Calculated properties

Q: What does r²SCAN+rVV10 give for glassy Ta<sub>2</sub>O<sub>5</sub>-SiO<sub>2</sub> (molar ratio 86.9:13.1) (remark: a learned potential made the glass)?
A: The volumetric mass density is 7.032 g/cc, the tensile modulus is 85.3 GPa, the mean coordination of the cations is 5.38, the average bond length is 1.928 Å and the formation energy is -3.01 eV/atom.

Q: What does r²SCAN with HSE06's shift give for glassy Al<sub>0.54</sub>Hf<sub>0.46</sub>O<sub>1.15</sub>N<sub>0.38</sub> (remark: a learned potential made the glass)?
A: The computed E<sub>Tauc</sub> is 4.34 eV and the real part of the refractive index at 633 nm is 2.041.

Task: estimate the r²SCAN with HSE06's shift result for amorphous Si70B30 oxide (remark: a learned potential made the glass).
Answer: computed E<sub>Tauc</sub> 8.36 eV and real part of the refractive index at 633 nm 1.463

Q: What does r²SCAN with HSE06's shift give for amorphous Zn38Al32B30 oxide (remark: a learned potential made the glass)?
A: The real part of the refractive index at 633 nm is 1.693.